aqueous Ge–S oxidation reaction between Br2 and the GeH2(OH)–SGeH3 molecular cluster model of GeS2, 3 extra explicit H2O, [etchant] = 1 M, multistep oxidation pathway; PBE0-D3(BJ)/SMD//B3LYP-D4 (remark: this method missed its lab check; in ωB97M-V/SMD it lies below a neighboring minimum, so is no barrier from that side); relative Gibbs energy of the third transition state (hydrogen transfer, 25 °C, separated reactants = 0): -35.4 kJ mol⁻¹
the aqueous cleavage of the Sn-O bond of Sn(CH3)(OH)2-OSn(OH)2CH3 (a cluster model of a tin-oxo resist) by HO2⁻ (keeping its O-O bond), 3 further explicit waters, etchant at 1 mol/L, a path on which the metal first binds the new group; ωB97M-V/C-PCM//B3LYP-D4 (remark: this method missed its lab check; no saddle was found, so a constrained structure stands in for it; includes the metal's uptake of water; the metal may hold too few waters; forms with a further bridge, which can be much lower, were left out); ΔG(TS3, Sn–O cleavage) vs. separated reactants at 25 °C: -23.0 kJ mol⁻¹
Si–H bond scission by OH⁻(aq) in the SiGe model cluster SiH(GeH3)F–H, microsolvated by 3 extra waters, 1 mol/L etchant, associative route; ωB97M-V/C-PCM//B3LYP-D4 (remark: this method missed its lab check; in ωB97M-V/SMD it lies below a neighboring minimum, so is no barrier from that side); relative Gibbs energy of the third transition state (hydrogen transfer, 25 °C, separated reactants = 0): 16.6 kJ mol⁻¹
the aqueous cleavage of the Si-O bond of SiF3-OSO2OH (a cluster model of SiO2 in sulfuric acid) by F⁻, 3 further explicit waters, etchant at 1 mol/L, associative path; ωB97M-V/SMD//B3LYP-D4 (remark: this method missed its lab check; in ωB97M-V/SMD it lies below a neighboring minimum, so is no barrier from that side); ΔG(TS3, 2 H transfers) vs. separated reactants at 25 °C: -110.4 kJ mol⁻¹
the aqueous cleavage of the Si-N bond of Si(NH2)2F-NHSiH3 (a cluster model of silicon nitride) by water, 2 further explicit waters, in pure water, associative path; ωB97M-V/SMD//B3LYP-D4 (remark: this method missed its lab check; in ωB97M-V/SMD it lies below a neighboring minimum, so is no barrier from that side); relative Gibbs energy of the third transition state (hydrogen transfer, 25 °C, separated reactants = 0): 30.6 kJ mol⁻¹; ΔG(TS4) vs. separated reactants (H transfer, 25 °C): 28.4 kJ mol⁻¹
aqueous cleavage of the B-N bond of B(OH)2-NHBH2 (a cluster model of boron nitride) by water (helped by H3PO4), microsolvated by 3 extra waters, 1 mol/L etchant, associative route; LC-ωPBE-D3(BJ)/SMD//B3LYP-D4 (remark: this method missed its lab check; in ωB97M-V/SMD it lies below a neighboring minimum, so is no barrier from that side); ΔG(TS3, B–N cleavage) vs. separated reactants at 25 °C: 54.8 kJ mol⁻¹
Ga-P bond breaking by HF(aq) in GaP modeled as a Ga(OH)2(H2O)-PH2 cluster, with 3 extra explicit water molecules and 1 M etchant, route where the new group first attaches to the metal; LC-ωPBE-D3(BJ)/SMD//B3LYP-D4 (remark: this method missed its lab check; in ωB97M-V/SMD it lies below a neighboring minimum, so is no barrier from that side; includes the metal's uptake of water; the metal may hold too few waters); ΔG(TS3, Ga–P cleavage) vs. separated reactants at 25 °C: -16.5 kJ mol⁻¹
aqueous-phase attack of the H2F3⁻ ion that cleaves the Si–N bond of Si(NHSiH3)2F-NHSiH3 (a cluster representing silicon nitride), microsolvated by 3 extra waters, 1 mol/L etchant, associative route; LC-ωPBE-D3(BJ)/SMD//B3LYP-D4 (remark: this method missed its lab check); ΔG(TS3, Si–N cleavage) vs. separated reactants at 25 °C: 22.4 kJ mol⁻¹; Gibbs free energy of the product complex relative to the separated reactants at 25 °C: -52.9 kJ mol⁻¹
aqueous cleavage of the Si-O bond of Si(CH=CH2)(OH)2-OSiH3 (a cluster model of a low-k film or a silane's monolayer) by H3PO4, microsolvated by 3 extra waters, 1 mol/L etchant, associative route; PBE0-D3(BJ)/SMD//B3LYP-D4 (remark: this method missed its lab check; in ωB97M-V/SMD it lies below a neighboring minimum, so is no barrier from that side); ΔG(TS3, Si–O cleavage) vs. separated reactants at 25 °C: 67.8 kJ mol⁻¹
H2NCH2CH2NH2-assisted aqueous reaction Si(OH)3-N(SiH3)2 + H2O (Si–N cleavage, silicon nitride cluster model), microsolvated by 3 extra waters, 1 mol/L etchant, associative route; PBE0-D3(BJ)/SMD//B3LYP-D4 (remark: this method missed its lab check; in ωB97M-V/SMD it lies below a neighboring minimum, so is no barrier from that side); ΔG‡ for Si-N cleavage with H transfer via TS3 measured from the separated reactants at 25 °C: 54.4 kJ mol⁻¹
the aqueous cleavage of the Si-N bond of Si(SiH3)2(NH2)-NHSiH3 (a cluster model of silicon-rich nitride) by acid hydrolysis with H3O⁺, 3 further explicit waters, etchant at 1 mol/L, associative path; ωB97M-V/C-PCM//B3LYP-D4 (remark: this method missed its lab check; no saddle was found, so a constrained structure stands in for it); ΔG(TS3, Si–N cleavage) vs. separated reactants at 25 °C: -20.4 kJ mol⁻¹
aqueous SiF3-OSi(OH)3 + HF2⁻ reaction (Si–O cleavage, SiO2 cluster model), microsolvated by 3 extra waters, 1 mol/L etchant, associative route; PBE0-D3(BJ)/SMD//B3LYP-D4 (remark: this method missed its lab check; in ωB97M-V/SMD it lies below a neighboring minimum, so is no barrier from that side); relative Gibbs energy of the third transition state (hydrogen transfer, 25 °C, separated reactants = 0): -35.8 kJ mol⁻¹